{"formula": "Ag4Bi3Li8Sb", "sg": "P-43m, No. 215", "xc": "r²SCAN", "remark": "doubtful: the cell and its end members may not have kept one structure", "energy of mixing from Li2AgBi and Li2AgSb in the F-43m structure [meV/atom]": 1.257}